Simulation summary

[r²SCAN+D3(BJ)] LiCd2AlSe4 (No. 121): volume = 25.5 Å³ per atom